Task: estimate the optB88-vdW result for AuRuSnZn (space group F-43m).
Answer: volume 16.9 Å³/atom